First-principles data

Crystal	Symmetry	Case	Method	Remark	Result
Nb5Pb	P2/m	-	DFT (r2SCAN)	-	near-Fermi-level density of states (DOS, window half-width ≈ 0.4 eV) 0.769 states/eV per atom; Γ-point frequency of the computational cell's topmost phonon branch 233.6 cm⁻¹
PdAl	R-3m, No. 166	-	hybrid DFT (HSE06)	-	near-Fermi-level density of states (DOS, window half-width ≈ 0.4 eV) 0.266 states/eV per atom; Γ-point frequency of the computational cell's topmost phonon branch 271.8 cm⁻¹
Ti2TaNbCu8	C2/m, No. 12	-	DFT (PBEsol)	doubtful: it relaxed to a cell whose proportions differ from the given one's by over 8%	near-Fermi-level density of states (DOS, window half-width ≈ 0.4 eV) 0.442 states/eV per atom; G_VRH 81.47 GPa; VRH Young's modulus 211.5 GPa; Γ-point frequency of the computational cell's topmost phonon branch 310.1 cm⁻¹; E_mix (ref. TiNbCu4 and TiTaCu4, both Immm) 0.158 meV atom⁻¹; Poisson's ratio (Hill) 0.298
Y6Ru4AgAu	I4/mmm	-	hybrid DFT (HSE06)	-	near-Fermi-level density of states (DOS, window half-width ≈ 0.4 eV) 0.400 states/eV per atom; G_VRH 45.68 GPa; VRH Young's modulus 118.9 GPa; Γ-point frequency of the computational cell's topmost phonon branch 214.9 cm⁻¹; Poisson's ratio (Hill) 0.301; longitudinal sound velocity vl (polycrystalline) 4.407 km s⁻¹
Mn2FePb	P4/mmm, No. 123	-	PBEsol+SOC	-	near-Fermi-level density of states (DOS, window half-width ≈ 0.4 eV) 0.904 states/eV per atom; largest single-site spin moment (m_max) 2.877 μ_B; largest magnitude of the atomic orbital moment μL 0.058 μ_B
TaWN2	P31m, No. 157	-	hybrid DFT (HSE06)	doubtful	near-Fermi-level density of states (DOS, window half-width ≈ 0.4 eV) 0.410 states/eV per atom
HfZr5Rh4Cu2	I4mm	+1.5% biaxial strain in the (110) plane	DFT (r2SCAN)	-	near-Fermi-level density of states (DOS, window half-width ≈ 0.4 eV) 0.812 states/eV per atom; strain energy per atom 2.456 meV atom⁻¹; ⟨σ∥⟩ (tension positive) 1.573 GPa
Ga3AlSeTeS4	Cm, No. 8	-	BEEF-vdW	-	near-Fermi-level density of states (DOS, window half-width ≈ 0.4 eV) 0.083 states/eV per atom
Fe3Ge	Pm-3n	-	DFT (PBEsol)	doubtful: two programs disagree under PBEsol	near-Fermi-level density of states (DOS, window half-width ≈ 0.4 eV) 0.751 states/eV per atom
Ti4PtS5Se5	P3m1, No. 156	-	DFT-LDA	-	near-Fermi-level density of states (DOS, window half-width ≈ 0.4 eV) 0.346 states/eV per atom
AuInSn	Pmn21	-	r²SCAN+SOC	-	near-Fermi-level density of states (DOS, window half-width ≈ 0.4 eV) 0.399 states/eV per atom
CsKAgF5	Pmmm, No. 47	-	DFT-LDA	-	near-Fermi-level density of states (DOS, window half-width ≈ 0.4 eV) 0.402 states/eV per atom; G_VRH 10.93 GPa; VRH Young's modulus 29.28 GPa; Γ-point frequency of the computational cell's topmost phonon branch 547.1 cm⁻¹; Poisson's ratio (Hill) 0.339; longitudinal sound velocity vl (polycrystalline) 3.218 km s⁻¹
RuAl5	I4/mcm, No. 140	on the lattice of CoAl5	DFT (r2SCAN)	-	near-Fermi-level density of states (DOS, window half-width ≈ 0.4 eV) 0.387 states/eV per atom
VGe	P213	-	DFT (r2SCAN)	-	near-Fermi-level density of states (DOS, window half-width ≈ 0.4 eV) 0.585 states/eV per atom
ZrNb2WS8	P3m1, No. 156	-	DFT (r2SCAN)	doubtful: the cells may be in different spin or electronic states, so their differences needn't come from the stated change	near-Fermi-level density of states (DOS, window half-width ≈ 0.4 eV) 0.418 states/eV per atom
TaTiHf4Si4	P4/m, No. 83	-	hybrid DFT (HSE06)	-	near-Fermi-level density of states (DOS, window half-width ≈ 0.4 eV) 0.457 states/eV per atom; Γ-point frequency of the computational cell's topmost phonon branch 445.7 cm⁻¹
NbO2	Pa-3	-	DFT (PBEsol)	-	near-Fermi-level density of states (DOS, window half-width ≈ 0.4 eV) 0.809 states/eV per atom
Ag2C	Fm-3m	-	mBEEF	-	near-Fermi-level density of states (DOS, window half-width ≈ 0.4 eV) 0.515 states/eV per atom
Ca2CdCuGa6	C222	-	HISS	-	near-Fermi-level density of states (DOS, window half-width ≈ 0.4 eV) 0.202 states/eV per atom; Γ-point frequency of the computational cell's topmost phonon branch 250.9 cm⁻¹
Pt3O8	R-3, No. 148	-	HISS	-	near-Fermi-level density of states (DOS, window half-width ≈ 0.4 eV) 0.326 states/eV per atom
Ca3MgRh4N4	I4/mmm, No. 139	-	hybrid DFT (HSE06)	-	near-Fermi-level density of states (DOS, window half-width ≈ 0.4 eV) 0.322 states/eV per atom; G_VRH 55.30 GPa; VRH Young's modulus 143.2 GPa; Γ-point frequency of the computational cell's topmost phonon branch 842.2 cm⁻¹; E_mix (ref. CaRhN and MgRhN, both P4/mmm) 46.68 meV atom⁻¹; Poisson's ratio (Hill) 0.295
Fe9Sn2Si	Immm, No. 71	-	HSE12s	doubtful: it relaxed to a cell whose proportions differ from the given one's by over 8%	near-Fermi-level density of states (DOS, window half-width ≈ 0.4 eV) 0.339 states/eV per atom; spin polarisation near the Fermi level -43.92 %; largest single-site spin moment (m_max) 3.253 μ_B
FeO2 (iron dioxide)	P42/mnm, No. 136	-	v2-sregTM	not the ground state; doubtful	near-Fermi-level density of states (DOS, window half-width ≈ 0.4 eV) 0.800 states/eV per atom
FeCoPt2	P4/mmm, No. 123	-	AM05	-	near-Fermi-level density of states (DOS, window half-width ≈ 0.4 eV) 0.895 states/eV per atom; spin polarisation near the Fermi level -40.76 %; largest single-site spin moment (m_max) 3.015 μ_B